Calculated properties

With DFT-PBEsol, we obtain for ordered Sn0.5Ge0.5O2 in Cmmm, No. 65 (uniaxially strained by +3% along [100]) a lattice constant a of 6.644 Å, a lattice constant b of 6.586 Å, a lattice constant c of 3.020 Å, a density of 6.416 g/cm³, a mean distance to the nearest neighbour of 1.953 Å and a shortest distance from Ge to its first shell of neighbours of 1.929 Å.
With HSE06@PBE, we obtain for C8 Si7 Zr1 in Pm, No. 6 a calculated band gap of 2.34 eV.
Calculations on a two-dimensional crystal of Mo1 S4 Zr1 (in-plane strain: +2.4%, biaxial) with optB88-vdW yield an ionization potential of 6.31 eV.
Calculations on Pb1 S2 Sb1 in P63/mmc, No. 194 with DFT (r2SCAN) yield a formation energy of -0.11 eV per atom.